DFT results

We ran r2SCAN meta-GGA on LiVCl4 (space group I4_1md) and found that its magnetic moment per atom is 0.33 Bohr magnetons per atom.
We ran TPSS on ordered Hg0.5Mg0.5Se0.5Te0.5 (space group R3m) and found that its hole effective mass (harmonic mean over directions) is 0.121 m₀.
When NbCo6Ge6 (space group P6/mmm) is calculated with DFT-LDA, the theoretical band-gap energy is 0.00 eV.
We ran DFT (PBEsol) on RuIr (space group P-6m2) (-2% biaxial strain in the (0001) plane) and found that its average volume per atom is 13.3 Å³ per atom.
When CrGaO3 (space group R32) is calculated with PET-OMat-S (machine-learned potential), the average volume per atom is 10.2 Å³ per atom.
When ordered Hf0.25Zr0.75O2 (space group Pmm2) (+4.5% [100]/[010] shear strain) is calculated with DFT (PBE), the effective mass of electrons is 0.81 m₀.
When ordered Mg0.5Zn0.5Al2O4 (space group F-43m) is calculated with HSE06@PBE, the theoretical minimum vertical band gap is 6.384 eV.
When SrCaTiMnO6 (space group Pmmm) is calculated with PBE+U, the maximum site-projected spin moment is 2.943 μB.
We ran GFN1-xTB (tight binding) on a sheet of Mo2SeS3 (+0.8% uniaxial strain along a shortest lattice vector) and found that its theoretical band-gap energy is 1.22 eV.
When monoclinic ZrO2 (space group P21/c) (+1.2% shear strain between [010] and [001]) is calculated with DFT (PBE), the average distance from each atom to its closest neighbor is 2.095 angstrom, the shortest center-to-vertex distance in the Zr coordination polyhedron is 2.058 angstrom and the longest Zr bond length in the first coordination shell is 2.317 angstrom.
When Ti2NbTa2C5 (space group R3m) (under biaxial strain of -0.5% in the (10-10) plane) is calculated with DFT (PBE), the unit cell dimension a is 3.136 angstrom, the c lattice constant is 38.08 angstrom, the ρ is 9.414 g/cm³, the average distance from each atom to its closest neighbor is 2.199 angstrom, the shortest center-to-vertex distance in the Ti coordination polyhedron is 2.173 angstrom and the longest Ti bond length in the first coordination shell is 2.210 angstrom.
We ran r2SCAN meta-GGA on Cs2PbZnBr6 (space group P4/mmm) and found that its formation enthalpy is -1.53 eV per atom.
We ran DFT (PBEsol) on FePt2Ni9 (space group Cmmm) and found that its magnetic moment per atom is 0.81 Bohr magnetons per atom.
We ran HSE06@PBE on LaYAl2O6 (space group I-42m) (+2.4% biaxial strain in the (001) plane) and found that its theoretical band-gap energy is 5.61 eV.
We ran DFT (PBEsol) on Al2NP (space group P3m1) (+2.4% biaxial strain in the (10-10) plane, other dimensions held) (remark: without LO-TO splitting) and found that its highest-frequency Γ mode without LO–TO splitting is 603 cm⁻¹.
When RbSnClI2 (space group P4/mmm) (at 4 GPa) is calculated with DFT (PBE), the average volume per atom is 37.2 Å³ per atom.
When CsCl-type MnZn is calculated with PW91, the DOS within ~0.4 eV of EF is 0.617 states/eV per atom and the maximum site-projected spin moment is 3.356 μB. Experimentally, Mn0.50Zn0.50 (alloy, β1, CsCl type, Pm-3m) has an ordered moment of 3.4 μB (for Mn, canted, total Mn moment, neutron diffraction).
We ran r2SCAN meta-GGA on Au2BiCl (space group R3m) and found that its formation enthalpy is 0.05 eV per atom.
When ScCu2GaO4 (space group P-3m1) is calculated with DFT (PBEsol) (remark: doubtful), the hole effective mass (harmonic mean over directions) is 1.044 m₀.
When ordered NiGe0.5Si0.5 (space group Pmn2_1) (under biaxial strain of +1% in the (001) plane) is calculated with DFT (PBEsol) (remark: doubtful), the E(ε) − E(0) is 1.976 meV atom⁻¹.
We ran DFT-LDA on Mn2NiHgAl4 (space group Pmmm) (on the lattice of Mn2NiZnAl4) and found that its DOS within ~0.2 eV of EF is 0.532 states/eV per atom, its spin polarization ratio near the Fermi energy is -19.68 % and its maximum site-projected spin moment is 2.493 μB.
We ran MACE-MPA-0 (machine-learned potential) on CsSe2O6 (space group Fd-3m) and found that its average volume per atom is 13.9 Å³ per atom.
We ran r2SCAN meta-GGA on β-TaNO ([001] axis strained uniaxially by -3.6%) (remark: doubtful) and found that its hole effective mass (harmonic mean over directions) is 1.266 m₀.
We ran GFN1-xTB (tight binding) on GeSi2 (space group P-3m1) and found that its lowest optical phonon frequency at Γ (imaginary shown as negative) is 60.65 cm⁻¹.
When TaW3Se5Te3 (space group Pm) ([100] axis strained uniaxially by +1.5%) is calculated with PBE+D3(BJ) (remark: doubtful: the cell may not be fully relaxed), the length of lattice vector b is 3.386 angstrom, the c lattice constant is 13.10 angstrom, the ρ is 9.475 g/cm³, the average distance from each atom to its closest neighbor is 2.597 angstrom, the shortest center-to-vertex distance in the Te coordination polyhedron is 2.722 angstrom and the longest Te bond length in the first coordination shell is 2.777 angstrom.
When MgIn2HfO6 (space group P-3m1) is calculated with DFT-LDA, the effective mass of electrons is 0.30 m₀.
We ran PET-OMat-S (machine-learned potential) on ZrSi5N8 (space group I-4) and found that its average volume per atom is 10.7 Å³ per atom.
We ran DFT (PBE) on NaFeAs (space group P4/nmm) ([001] axis strained uniaxially by +1%) (remark: doubtful) and found that its average volume per atom is 17.8 Å³ per atom.
We ran PBE+D3 on a freestanding sheet of In2STe2 and found that its DOS within ~0.2 eV of EF is 0.303 states/eV per atom.
When ordered MoS0.5Se0.25Te1.25 (space group P3m1) is calculated with rev-vdW-DF2, the average volume per atom is 22.7 Å³ per atom.
When Li4Na2HgPb (space group P4/mmm) (under biaxial strain of +1.6% in the (001) plane) is calculated with DFT (PBEsol), the unit cell dimension a is 5.051 angstrom, the c lattice constant is 6.619 angstrom, the ρ is 4.735 g/cm³, the average distance from each atom to its closest neighbor is 3.010 angstrom, the shortest center-to-vertex distance in the Pb coordination polyhedron is 3.000 angstrom and the longest Pb bond length in the first coordination shell is 3.571 angstrom.
We ran r²SCAN+rVV10 on ReMoO6 (space group P42_12) (under biaxial strain of -3% in the (100) plane) and found that its theoretical band-gap energy is 0.00 eV.